DFT results

scalar-relativistic ωB97M-V gives the isolated neutral La–Os diatomic system (lowest electronic state found, classical scattering by the repulsive part of the potential, by centre-of-mass energy) (remark: not checked against measurements) a σ_m at 100 eV of 5.35 Å², a σ_m at 300 eV of 3.70 Å², a σ_m at 1000 eV of 2.21 Å² and a σ_m at 3000 eV of 1.25 Å². HSE06 predicts that interstitial N in zinc-blende CdS (space group F-43m) (with the pure elements as reservoirs) (remark: a lower state may be missing; not checked against measurements) has a defect formation energy with E_F halfway between the VBM and CBM of 3.46 eV, a q minimizing the formation energy E_f(q) at E_F = E_g/2 above the VBM of 1 e, a formation energy (charge +1, Fermi level at VBM) of 2.41 eV and a formation energy (charge 0, Fermi level at VBM) of 3.83 eV. HSE06 on r2SCAN geometries gives an additional silver atom in the amorphous SiO2 matrix (mean over cells' lowest sites) (remark: not checked against measurements; a learned potential made the glass; an electronic state is unsure; inside a band) a (2+/+) double donor level above the valence band of -0.83 eV. transition-state theory on r2SCAN+rVV10 predicts that the reaction Si-O + NH3 → Si-NH2 + H-O of one molecule with one Si-O bond in non-crystalline MgSiO3 (at one 1.65 Å bond picked for a low transition state, with the attacked Si bonded to 4 O, and the leaving O to 1 Si and 2 Mg at angles of 93° and 113° to the bond) (remark: not checked against measurements; a learned potential made the glass; other bonds change too; may be several orders of magnitude too high; the search is unsure in glasses with a metal; the highest of 2 saddles; includes the molecule's move from another atom, where it may react more easily; rough, as the saddle's unstable mode wasn't resolved; no tunnelling or back reaction) has a log10 of the rate constant in s⁻¹ from the pre-reaction complex at 25 °C of -19.5. optB88-vdW//r2SCAN+rVV10 gives the reaction O-H* + Ru(acac)2(CO)2 → O-Ru(acac)(CO)2* + Hacac (Ru(acac)2(CO)2 = bis(acetylacetonato)dicarbonylruthenium) on β-Si3N4(0001) surface terminated with 6.0 OH nm⁻² and 6.0 NH nm⁻² (1.50 nm² cell) (remark: r2SCAN+rVV10 missed its lab check on barriers; the saddle may be that of another motion; the slab has a lower form) an activation energy from the adsorbed state of 1.13 eV and an E_TS − E(separated reactants) of 0.05 eV. ωB97M-V/SMD//B3LYP-D4 gives the transition state in the aqueous cleavage of the Ge-Si bond of GeH(SiH3)2-SiH3 (a cluster model of SiGe) by HF2⁻ (3 further explicit waters, etchant at 1 mol/L, direct path with no adduct; at this point: Si-F forms, Ge-F forms, Ge-Si breaks and H transfer) a Wiberg bond order (WBO) of the germanium–silicon bond to the leaving group of 0.20, an intrinsic atomic orbital partial charge on the central germanium atom of 0.43 e, an IAO atomic charge on the departing Si atom of -0.02 e and a Wiberg bond order (WBO) of the forming germanium–fluorine bond of 0.46. harmonic transition-state theory on r2SCAN+rVV10//rev-vdW-DF2 gives the surface reaction SiCl3_ads → SiCl2_ads + Cl_ads on single-crystal Mo(110) (remark: the same calculation in rev-vdW-DF2 missed its lab check on barriers; the saddle is mainly another motion than the bond's breaking) a log10 k_fwd (s⁻¹) at 200 °C of 12.2, a log10 k_fwd (s⁻¹) at 300 °C of 12.2, a log10 k_fwd (s⁻¹) at 400 °C of 12.2 and a lg(k_rev/s⁻¹) at 300 °C, site-normalised, unit coverages of 3.6. r2SCAN+rVV10 predicts that the reaction RuCp2 → C10H9Ru* + H* (by C-H scission; RuCp2 = bis(cyclopentadienyl)ruthenium) at a full inhibitor layer of butanal (bound by butanal → C4H7O* + ½ H2; 3.8 per nm²) on bare Ru(0001) (1.57 nm² cell) (remark: not checked against measurements; the inhibitors move aside, over an unknown barrier) has an E_TS − E(separated reactants) of 1.15 eV, an activation energy from the adsorbed state of 1.87 eV, a TS energy on the inhibited surface relative to that on the uninhibited surface, each at its best site of 3.23 eV and a reaction energy before product desorption, relative to the separated reactants of -0.24 eV. PBE0-D3(BJ)//ωB97X-D3(BJ) predicts that the gas-phase dissociative ionization e⁻ + WCp(CO)2 → W(CO)2 + Cp⁺ + 2 e⁻ (remark: not checked against measurements; a ground state's spin is unsure) has a thermochemical threshold at 0 K of 13.07 eV. PBE0-D3(BJ) gives gaseous Al(C2H5)I2 a molecular dipole of 1.84 D, an E(HOMO) of -7.60 eV, a calculated H-L gap of 6.15 eV, a zero-point energy of 175.1 kJ/mol and a standard molar entropy S°_m(298 K) of 403 J/(mol K). TASK on r2SCAN geometries gives the intrinsic stacking fault on (111) in BN (space group F-43m) (under 3% compressive strain along the plane's normal, counting the work against that constant stress, repeated every 47 Å) (remark: not checked against measurements; a shift away from the gap comes only from the repetition) a calculated decrease in band gap of -0.044 eV, a VBM shift relative to the perfect crystal of -0.008 eV and a conduction band minimum relative to that of the pristine bulk of 0.036 eV. a collision-limit estimate on ωB97M(2)//PBE0-D3(BJ) predicts that the gas-phase reaction GeCl2(NH2)2 → GeCl2(NH2) + NH2 (remark: not checked against measurements) has a log10 of the upper limit to the high-pressure-limit rate constant (s⁻¹) at 200 °C of -21.6, a log10 of the upper limit to the high-pressure-limit rate constant (s⁻¹) at 300 °C of -14.6 and a log10 of the upper limit to the high-pressure-limit rate constant (s⁻¹) at 400 °C of -9.7. LDA predicts that tetragonal (P42/nmc) HfO2 with La on 12.5% of the cation sites and Nb on 12.5% of the cation sites (stress-free, one quasi-random Hf24La4Nb4O64 cell) (remark: not checked against measurements; the tetragonal cell is distorted, and is tetragonal only on average) has a mean optical dielectric constant of 5.37. r2SCAN+rVV10 predicts that a Ge3≡Ge• dangling bond near the HfO2/Ge(001) interface (0.7 Å into the Ge from interface 2, the lower (001) face of Ge against HfO2, total charge 0, reaction: Ge• + H2 → Ge-H + H) (remark: one path at one site in one model; the released atom ends up bonded, not free; an end point may not be fully relaxed; not checked against measurements) has an initial-state energy relative to the isolated neutral dangling bond and gas-phase H2 of 0.34 eV and a reaction energy referenced to isolated reactants, with the products fully separated of 1.49 eV. r2SCAN+rVV10 predicts that GeI4 on α-cristobalite SiO2(101) with 4.9 single silanols per nm² (coverage 0.61 per nm², intact) has a length of the shortest O-H···I H-bond, measured from the surface H atom to the acceptor of 2.69 angstrom and a largest change in Ge–I bond distance upon adsorption of 0.026 angstrom. r2SCAN predicts that an O atom (neighbours In at 2.13 Å (which has 5 O), In at 2.17 Å (3 O), In at 2.24 Å (5 O), In at 2.62 Å (6 O); 2.59 Å from the defect) at an O vacancy holding one H (charge 0; as H on metal; the missing O was bonded to 2 In and 1 Zn; nearest metals Zn at 1.9 Å, In at 2.2 Å, In at 2.2 Å, In at 3.2 Å and Zn at 3.2 Å) in a-InGaZnO4 (low density, 5.53 g/cc) (remark: not checked against measurements; a learned potential made the glass; it may ionize in a larger cell; this form is never the stable one in HSE06) has a contact hyperfine parameter for O-17 of -49.4 MHz, a ¹⁷O hyperfine tensor eigenvalue closest to zero of -39.3 MHz, an oxygen-17 principal hyperfine parameter A of intermediate magnitude of -39.4 MHz and a ¹⁷O HFC tensor principal value of greatest magnitude of -69.4 MHz.